crystal & symmetry & method & result \\
\hline
trigonal WV₈Hf₃ & No. 156 & r²SCAN & mean Bader charge (Hf) 1.03 e; mean Bader charge (V) -0.24 e; mean Bader charge (W) -1.16 e \\
V4Mo2Ru3 & P-3m1 & r²SCAN & states at the Fermi level per eV per atom of its element (V 3d) 0.76; states at the Fermi level per eV per atom of its element (Mo 4d) 1.00; states at the Fermi level per eV per atom of its element (Ru 4d) 1.05 \\
triclinic C₁₅H₁₅NO₅ & No. 2 & r2SCAN+rVV10 & electron density of states mass 8.5 m_e; effective density of conduction states at 300 K 6.3e+20 per cm³; distance to the next conduction band 0.01 eV; hole mass 5.3 m_e; hole density of states mass 5.1 m_e; effective density of valence states at 300 K 2.9e+20 per cm³ \\
trigonal VNbCaO₆ & No. 163 & r2SCAN shifted to the HSE06 gap & refractive index at 589 nm (across c) 2.47; refractive index at 589 nm (along c) 2.19 \\
hexagonal Na₃GdMn₃O₁₅As₃ & No. 176 & r2SCAN+U & mean Bader charge (Na) 0.90 e; mean Bader charge (Gd) 2.30 e; mean Bader charge (Mn) 1.86 e; mean Bader charge (As) 2.81 e; mean Bader charge (O) -1.27 e \\
orthorhombic GaAu₅Pd₆ & No. 71 & r²SCAN & nearest neighbours (Pd–Ga) 2.57 Å; nearest neighbours (Pd–Au) 2.71 Å \\
orthorhombic Cd₂BO₃F & No. 62 & r2SCAN shifted to the HSE06 gap & onset of direct absorption at 1 per μm 4.57 eV; calculated onset above band gap 1.07 eV; onset of direct absorption at 10 per μm 5.74 eV; direct absorption at 589 nm 0.00 per μm; efficiency of an ideal solar cell 0.5 μm thick by direct absorption 0.0 % \\
tetragonal AuPdGdSi₂ & No. 119 & r²SCAN & states at the Fermi level 0.30 per eV per atom \\
K11LiMn4O16 & I-42m & r2SCAN+U & largest spin moment within a sphere 1.54 μB; mean spin splitting in the top 1 eV of filled states 0.009 eV; mean spin splitting in the bottom 1 eV of empty states 0.007 eV \\
Ti6PtGa & Pm-3 & r²SCAN & mean Bader basin volume (Ti) 12.8 Å³; mean Bader basin volume (Pt) 27.9 Å³; mean Bader basin volume (Ga) 23.0 Å³ \\
Ir2GeSi & P21/c & r²SCAN & volume 14.8 Å³ per atom \\
C32H30Mn2N2O10 & P-1 & r2SCAN+rVV10 & largest spin moment within a sphere 4.17 μB \\